{"formula": "hydroxylated monoclinic ZrO2(-111), with 4.5 bridging OH per nm²", "case": "reaction [C5H7O2]* + MoCl5 → Cl* + [C5H7O2]MoCl4* at a full inhibitor layer of acetylacetone (enol) (bound by Hacac + OH* → C5H7O2* + H2O; 3.0 per nm²), less one molecule per cell,, 1.33 nm² cell, gas at 10 Pa", "xc": "transition-state theory on rev-vdW-DF2//r2SCAN+rVV10", "remark": "not checked against measurements; no saddle was found; other bonds change too; the product can fall back, so it assumes a further step that takes 1 s; the products lie above the transition state; the reference layer relaxed to a lower form; with estimated vibrations", "log10(r_net / s⁻¹) per site at 250 °C, competing reactions neglected": -15.7, "log10(r_net / s⁻¹) per site at 400 °C, competing reactions neglected": -15.3, "log10(r_net / s⁻¹) per site at 550 °C, competing reactions neglected": -15.1}
{"formula": "OH-terminated amorphous Ta2O5 (4.7 OH nm⁻²)", "case": "reaction O-H* + Hf(NMe2)4 → O-Hf(NMe2)3* + HNMe2 (Hf(NMe2)4 = tetrakis(dimethylamido)hafnium) at a full inhibitor layer of (dimethylamino)trimethylsilane (bound by SiMe3(NMe2) + H* → SiC3H9* + C2H7N; 3.9 per nm²), 1.27 nm² cell, gas at 10 Pa", "xc": "transition-state theory on HSE06-D3(BJ)//r2SCAN+rVV10", "remark": "not checked against measurements; from a constrained structure, not a true saddle; one patch of a glass that a learned potential made; the final products' energy is unknown; the slab has a lower form; with estimated vibrations", "log10(r_net / s⁻¹) per site at 150 °C, competing reactions neglected": -66.0, "log10(r_net / s⁻¹) per site at 250 °C, competing reactions neglected": -54.7, "log10(r_net / s⁻¹) per site at 350 °C, competing reactions neglected": -47.0}
{"formula": "clean (110) surface of molybdenum", "case": "reaction [C5H7O2]* + Mo(CO)6 → [C5H7O2]Mo(CO)5* + CO at a full inhibitor layer of acetylacetone (enol) (bound by Hacac → C5H7O2* + ½ H2; 3.3 per nm²), 1.54 nm² cell, gas at 10 Pa", "xc": "transition-state theory on optB88-vdW//r2SCAN+rVV10", "remark": "not checked against measurements; an unconfirmed saddle; with estimated vibrations", "log10(r_net / s⁻¹) per site at 150 °C, competing reactions neglected": -21.4, "log10(r_net / s⁻¹) per site at 250 °C, competing reactions neglected": -18.0, "log10(r_net / s⁻¹) per site at 350 °C, competing reactions neglected": -15.6}
{"formula": "Mo native oxide, modeled as a-MoO3 with 4.1 OH/nm²", "case": "reaction MoOCl4 → MoOCl3* + Cl*, 1.46 nm² cell, gas at 10 Pa", "xc": "transition-state theory on optB88-vdW//r2SCAN+rVV10", "remark": "r2SCAN+rVV10 missed its lab check on sticking probabilities; from a constrained structure, not a true saddle; one patch of a glass that a learned potential made; the product can fall back, so it assumes a further step that takes 1 s; with estimated vibrations", "log10(r_net / s⁻¹) per site at 150 °C, competing reactions neglected": -2.1, "log10(r_net / s⁻¹) per site at 250 °C, competing reactions neglected": -4.4, "log10(r_net / s⁻¹) per site at 350 °C, competing reactions neglected": -5.9, "log10(r_net / s⁻¹) per site at 450 °C, competing reactions neglected": -6.9}